Computed values

Crystal; Symmetry; System; Functional; Remark; Result; measured
Ti5Al2CN2; R-3m; -; r2SCAN; -; "lattice constant a 3.017 Å; lattice constant c 48.15 Å"; -
YScIn2N4; P2/m; -; PBEsol; -; "lattice constant a 5.597 Å; lattice constant b 3.333 Å; lattice constant c 5.766 Å"; -
Ge3 La2 Rh4 Si1; P4̄m2; -; SOGGA; -; density of states within about 0.4 eV of the Fermi level 0.614 states/eV per atom; -
HfZrTiPtS8; P2/m; -; HSE06+D3; -; median energy of the optical transitions 4.473 eV; -
C3 O1 Ti4; Cmmm; neutral v_C (site 2 of 2), pure-element reservoirs, 32-atom supercell; MACE-MPA-0 (machine-learned potential); -; formation energy 0.83 eV; -
tantalum dihydride(111) slab; Fm3̄m; t_film = 10.4 Å; r2SCAN+SOC; -; work function 4.08 eV; -
As1 O8 Sc1 V1 Y1; I4̄m2; -; PET-OMat-S+D3(BJ) (machine-learned potential); -; elastic Debye temperature 503.7 K; -
Ge3 S4 Se8 Sn3; -; free-standing 2D crystal; PBEsol; -; ionization potential 5.83 eV; -
AmOCl; P4/nmm; (101) surface, 10.2 Å film; PBEsol; -; "mean distance to the nearest neighbour 2.447 Å; distance between the film's outermost nuclei 11.06 Å; shortest distance between two atoms 2.151 Å"; -
Al5 Co4 Ta1(110) slab; P4/mmm; t_film = 4.0 Å; vdW-DF-cx; -; work function 4.74 eV; -
Al2 Ba1 Ge2 La1; P3̄m1; Ga_Al, 1 of 8 replaced; vdW-DF-cx; doubtful: it includes the strain energy of another functional's geometry; substitution energy -0.21 eV; -
Cs1 S3 V1; -; (100)-oriented film, approximately 10 Å thick, indexed in the unit cell of the ordered structure; PBEsol; -; net magnetic moment 0.10 μB per atom; -
zinc tantalate; P4₂/mnm; Ge_O (site 1 of 2), 1 of 24 replaced; HSE06; -; substitution energy 8.61 eV; -
Cr1 F4 Sr1; I4/mcm; neutral Srᵢ, 24-atom host supercell; TASK; -; "net spin moment of the cell 18 μB; largest spin moment on one atom 4.678 μB"; -
Ga4 In4 P1 Sb7; Pm; neutral P_Sb (site 4 of 7), 32-atom host supercell; HSEsol; -; "calculated widest gap near the Fermi level 0.218 eV; calculated gap between filled and empty levels 0.218 eV"; -
rhombohedral LaGaO3; R-3c; Mo substituting for Ga, 1 in 8; HSE06; doubtful; calculated widest gap near the Fermi level 3.143 eV; undoped LaGaO3 (orthorhombic perovskite, Pnma): band gap = 4.4 eV
Ca3 Cu1 In3 Si2; P6̄2m; -; PET-OMat-S (machine-learned potential); without LO-TO splitting; highest zone-center phonon frequency 251 cm⁻¹; -
Cu1 Pt6 W1; P4/mmm; Co_Pt (next to 4 Cu and 8 Pt), 1 of 24 replaced; r2SCAN; -; "lattice constant a 3.931 Å; lattice constant c 7.636 Å; mean distance from the doped site to its 12 nearest neighbours 2.741 Å; change in volume per atom -0.575 %"; -
Ba1 Cu2 In1; P6₃/mmc; -; PBEsol; without LO-TO splitting; highest zone-center phonon frequency 202 cm⁻¹; -
TiNbC; R3m; -; HSE06; -; density of states within about 0.4 eV of the Fermi level 0.498 states/eV per atom; -
Cd3 Cl2 O2; P2₁/c; -; r2SCAN+D4; -; calculated smallest direct gap 1.879 eV; -
Ge8 Pd3 Pt3; P2/m; -; SG4; doubtful: it includes the strain energy of another functional's geometry; energy of mixing from Pt3Ge4 and Pd3Ge4 in the R-3m structure -2.919 meV/atom; -
Hf1 Mn2 Nb1(110) slab; Fm3̄m; t_film = 4.3 Å; r2SCAN; -; net magnetic moment 0.95 μB per atom; -
NbMo2ReS8; Pmm2; -; GFN1-xTB (tight binding); doubtful: it relaxed to a cell whose proportions differ from the given one's by over 8%; density of states within about 0.4 eV of the Fermi level 0.531 states/eV per atom; -